Simulation summary

| crystal | symmetry | system | functional | remark | isotropic ³¹P hyperfine coupling a [MHz] | axial ³¹P hyperfine coupling b (A∥ = a + 2b) [MHz] |
|---|---|---|---|---|---|---|
| zinc-blende GaP | F-43m | Si on Ga's site next to interstitial H, charge +1, spin 1/2, about C3v symmetry, nucleus: P with 4 Ga at 2.34 to 2.36 Å, 3.56 Å from the atom with the most spin, mean of 3 alike | HSE06 | this charge is never the stable one; the isotropic part lacks core polarization | 32.0 | 3.93 |
| zinc-blende indium phosphide | - | Se–vacancy defect pair (Se(P)–Vac(P)), charge +1, spin 1/2, about C1 symmetry, nucleus: P with 4 In at 2.55 to 2.56 Å, 2.55 Å from the atom with the most spin | DD-PBE0 on HSE06 geometries | this charge is never the stable one; the isotropic part lacks core polarization | 123 | 21.7 |
| 4H-silicon carbide | - | Mg–P defect pair (Mg(Si)–P(C)), 4H polytype, charge 0, spin 1/2, on the quasi-cubic site of C and the quasi-cubic site of Si, about Cs symmetry, nucleus: P with 3 Si at 2.13 to 2.15 Å and 1 Mg at 2.34 Å, part of the defect, 3.22 Å from the atom with the most spin | DD-PBE0 on HSE06 geometries | rough, as it's sensitive to the k-mesh; the isotropic part lacks core polarization | 38.2 | 12.7 |
| zircon (ZrSiO4) | - | P–Y defect pair (P(Si)–Y(Zr)), charge +1, spin 1/2, about Cs symmetry, nucleus: P with 4 O at 1.53 to 1.54 Å, part of the defect, 5.29 Å from the atom with the most spin | PBEsol on HSE06 geometries | the isotropic part lacks core polarization; in a test radical the isotropic part was over 25% off the all-electron value | -0.23 | 0.09 |